r2SCAN + transition-state theory gives H interstitial in an amorphous In-Ga mixed oxide (In:Ga = 3:1 by moles of metal) (remark: a learned potential made the glass; the activation energy is too high, to judge by measurements) a standard deviation over samples of the activation energy of the defect's diffusivity (charge +1, 100 to 400 °C) of 0.22 eV.
binary-encounter-Bethe (BEB) theory on Hartree-Fock orbitals with an ωB97M-V threshold predicts that gaseous SiF3(dmp) (name: (3-dimethylaminopropyl)trifluorosilane) (remark: not checked against measurements) has a total electron-impact ionization cross section at 70 eV of 18.4 Å², a total electron-impact ionization cross section at 100 eV of 18.8 Å², a total electron-impact ionization cross section at 200 eV of 15.9 Å², a total electron-impact ionization cross section at 500 eV of 9.78 Å² and a total electron-impact ionization cross section at 1000 eV of 6.05 Å².
HSE06 on r2SCAN geometries predicts that Ti vacancy diffusion in B2Ti (space group #191) (self-diffusion) (remark: not checked against measurements; a hybrid on so coarse a k-mesh is unreliable in a metal; activation energies built on it missed their lab check) has a migration barrier (within the (001) plane) of 6.30 eV.
HSE predicts that a N interstitial complexed with a N interstitial in m-HfO2 (charge -1, spin 1/2, about Ci symmetry, nucleus: Hf with 7 O at 2.04 to 2.28 Å and 1 N at 2.43 Å, 2.43 Å from the atom with the most spin, mean of 2 alike) has a net spin on the atom (in its Voronoi cell) of 0.024 electrons, a net s spin on the atom (in its PAW sphere) of 0.001 electrons, a net p spin on the atom (in its PAW sphere) of 0.002 electrons and a net d spin on the atom (in its PAW sphere) of 0.019 electrons.
BEEF-vdW on rev-vdW-DF2 geometries predicts that an ordered monolayer of the alcohol C4H10O (R-OH → RO* + H*, R = butyl, H* on a surface anion) on bare anatase TiO2(101) (2.58 molecules per nm², 1 per cell) (remark: not checked against measurements; protons moved, so the layer isn't quite the equation's product) has a reaction energy per molecule (from the uncoated surface and the gas, negative if favourable) of -0.95 eV.
transition-state theory on r2SCAN+rVV10 gives the reaction [C4H6O2]H* + RuO4 → [C4H6O2]ORuO2(OH)* at a full inhibitor layer of butanoic acid (bound by nPrCOOH + NH2* → C4H7O2* + NH3; 4.3 per nm²) on a-Si3N4 surface bearing 4.3 NH2 groups and 4.3 NH groups per nm² (1.16 nm² cell, gas at 10 Pa) (remark: not checked against measurements; its edge-sharing tetrahedra may be unusually reactive; one patch of a glass that a learned potential made; the slab has a lower form; with estimated vibrations) a Arrhenius activation energy of the reaction from the adsorbed state (250 °C) of 1.08 eV, a log10 of the prefactor of the reaction from the adsorbed state in s⁻¹ (250 °C) of 12.4, a log10 of the rate constant of the reaction from the adsorbed state in s⁻¹ (250 °C) of 2.1, a log10 of the reverse rate constant in s⁻¹ (250 °C) of -5.0 and a log10 of the reaction probability per collision (250 °C) of -8.7.
PBEsol ΔSCF on r2SCAN+rVV10 geometries gives a surface O atom (bonded to Zn and Ga, and to Si of the adsorbate; 0.5 Å below the adsorbate-free surface's top heavy atom) beside intact adsorbed Si(OEt)4 on a-InGaZnO4 functionalized with OH at 6.9 groups/nm² (coverage 0.86 per nm²) (remark: its lab check passed, but had no case like this; one small patch, and a learned potential made the glass; the surface is metastable, as it has a lower form; partly dissociated, with a bond stretched by over 18%; a bond of the surface opens) a core-level O 1s binding energy (from the vacuum level of the adsorbate-free surface, calibrated to one measured line) of 535.75 eV and a core-level O 1s binding-energy shift (relative to the substrate's own line) of 1.11 eV.
transition-state theory on r2SCAN+rVV10 predicts that the reaction [C4H12NSi]* + Mo(CO)6 → [C4H12NSi]Mo(CO)5* + CO at a full inhibitor layer of bis(dimethylamino)dimethylsilane (bound by SiMe2(NMe2)2 + H* → SiC4H12N* + C2H7N; 1.8 per nm²), less one molecule per cell, on amorphous Al2O3 with 7.2 OH per 100 Å² of surface (1.11 nm² cell, gas at 10 Pa) (remark: not checked against measurements; one patch of a glass that a learned potential made; the slab has a lower form; with estimated vibrations) has a log10 of the net rate per site in s⁻¹, ignoring competing reactions (150 °C) of -11.0, a log10 of the net rate per site in s⁻¹, ignoring competing reactions (250 °C) of -9.0 and a log10 of the net rate per site in s⁻¹, ignoring competing reactions (350 °C) of -7.6.